DFT results

SiO₂ (amorphous, 4.1 surface OH per nm²), Cl atom (in Cl5Si2; bonded to Si; one of 5 alike) of the adsorbed product of the step O-H* + Si2Cl6 → O-Si(SiCl3)Cl2* + HCl (SiCl3 = trichlorosilyl), coverage = 0.69/nm2
functional: HSE06 ΔSCF on r²SCAN+rVV10 geometries
remark: not checked against measurements; one small patch, and a learned potential made the glass; the surface is metastable, as it has a lower form; the product may have lower forms
Cl 2p3/2 BE shift (reference: Cl attached to Si in Si₂Cl₆ vapor): -0.62 eV

clean α-Al₂O₃(0001) surface, Cl atom (bonded to Al of the surface; Cl-surface Al 2.13 Å) of the adsorbed product of the step HfCl3* → HfCl2* + Cl* (earlier: HfCl4 dissociates at its bond to Cl), coverage = 0.73/nm2
functional: PBEsol ΔSCF on r²SCAN+rVV10 geometries
remark: not checked against measurements; the product may have lower forms
Cl 2p3/2 BE shift (reference: Cl attached to Hf in HfCl₄ vapor): -2.96 eV

(2×2)-O_hcp/Ru(0001) at θ_O = 0.25, Cl atom (bonded to 3 Ru of the surface) of reacted MoOCl4 (split into Cl3MoO (on O and Ru) and Cl (on Ru)), coverage = 0.99/nm2
functional: PBEsol ΔSCF on r²SCAN+rVV10 geometries
remark: not checked against measurements; other products may be lower
Cl 2p3/2 BE shift (after adding the work function of the surface without adsorbates, reference: Cl attached to Mo in MoOCl₄ vapor): -1.93 eV